Formula, Symmetry, Case, Functional, Direction-averaged hole mass m_h (harmonic mean) [mₑ], Energy relative to the unstrained structure [meV/atom], Uniaxial tensile stress (negative in compression) [GPa], observed
wurtzite ZnO, P63mc, -1% uniaxial strain along [1-100], DFT-LDA, 0.440, 0.413, -1.188, "unstrained ZnO (wurtzite, P63mc): hole mass 0.59 m_e"